First-principles data

When the band of the bend of OH bonded to Si (mixed with the Si-O stretch of OH bonded to Si; motion of the slab's own bonds; the higher in wavenumber of 2 such; 2 modes per cell) at the reacting site before the step O-SiMe3* + HfCl4 → O-HfCl3* + SiMe3Cl (earlier: SiMe3(NMe2) binds at O-H and loses NMe2 as HNMe2) on SiO$_{2}$(101) (α-cristobalite, 4.9 single silanols/nm²) (A$_{cell}$ = 1.6 nm²) is calculated with r²SCAN+rVV10 (remark: not checked against measurements), the per-cell infrared absorption intensity for light polarized normal to the surface is 0.5 km/mol.